First-principles data

At the DFT-PBE level, B4 Fe1 Lu1 in Pbam, No. 55 shows a calculated gap between filled and empty bands at the mesh's k-points, which can be wider than the band gap (0 if under 0.1 eV) of 0.00 eV.
According to DFT-r2SCAN, B1 Co1 Mg1 O4 in Ccc2, No. 37 has a calculated gap between filled and empty bands at the mesh's k-points, which can be wider than the band gap (0 if under 0.1 eV) of 0.58 eV.
At the DFT-r2SCAN level, F6 Fe3 Mg1 O2 in P21/c, No. 14 shows a calculated gap between filled and empty bands at the mesh's k-points, which can be wider than the band gap (0 if under 0.1 eV) of 0.00 eV.
According to PBE+U, MnCrGaO4 in Imma has a calculated gap between filled and empty bands at the mesh's k-points, which can be wider than the band gap (0 if under 0.1 eV) of 0.00 eV.
At the DFT-r2SCAN level, Cr1 K1 O3 Rb2 in P21/c, No. 14 shows a calculated gap between filled and empty bands at the mesh's k-points, which can be wider than the band gap (0 if under 0.1 eV) of 0.94 eV.
According to DFT-PBE, V4Co6BGe6 in P-31m has a calculated gap between filled and empty bands at the mesh's k-points, which can be wider than the band gap (0 if under 0.1 eV) of 0.00 eV.
At the DFT-r2SCAN level, Li2La2V3O10 in I4/mmm shows a calculated gap between filled and empty bands at the mesh's k-points, which can be wider than the band gap (0 if under 0.1 eV) of 0.00 eV.
According to DFT-PBE, Ge4 Nd1 Ni1 in Cmmm, No. 65 (remark: 4f levels left out) has a calculated gap between filled and empty bands at the mesh's k-points, which can be wider than the band gap (0 if under 0.1 eV) of 0.00 eV.
At the DFT-r2SCAN level, Cr8 Mn3 O16 Zn1 in C222, No. 21 shows a calculated gap between filled and empty bands at the mesh's k-points, which can be wider than the band gap (0 if under 0.1 eV) of 2.08 eV.
According to PBE+U, C4 Fe4 Gd1 in P42/n, No. 86 has a calculated gap between filled and empty bands at the mesh's k-points, which can be wider than the band gap (0 if under 0.1 eV) of 0.00 eV.
At the DFT-r2SCAN level, LaCrSi2O7 in Cmme shows a calculated gap between filled and empty bands at the mesh's k-points, which can be wider than the band gap (0 if under 0.1 eV) of 0.78 eV.
At the DFT-PBE level, CrNiB3 in Cmcm shows a calculated gap between filled and empty bands at the mesh's k-points, which can be wider than the band gap (0 if under 0.1 eV) of 0.00 eV.